Relaxed structures from a DFT study of the gas-phase protolysis SiH(CH3)2(OCH3) + CH3OH → SiH(CH3)(OCH3)2 + CH4

They can include metastable forms and fragments. Learned potentials proposed many of the starting structures.

A free molecule (3 C, 10 H, 2 O and 1 Si atoms, singlet), relaxed in ωB97X-D3(BJ):
16
pbc="F F F"
C -1.918 0.543 -1.32
H -2.372 -0.413 -1.636
H -2.366 0.837 -0.355
H -2.164 1.31 -2.07
O -0.508 0.442 -1.223
Si 0.202 -0.75 -0.338
H -0.292 -2.078 -0.783
C 2.03 -0.53 -0.558
H 2.306 -0.657 -1.616
H 2.589 -1.27 0.036
H 2.346 0.478 -0.247
O -0.256 -0.665 1.241
C 0.044 0.462 2.046
H -0.46 0.342 3.017
H -0.31 1.399 1.58
H 1.13 0.55 2.226
